DFT results

| formula | space group | functional | shear modulus [GPa] | elastic modulus (E) [GPa] |
|---|---|---|---|---|
| Ho2Rh12As7 | P-3 | r²SCAN | 63 | 170 |
| Cs3YIr2Te6 | C2/m | r²SCAN | 17 | 44 |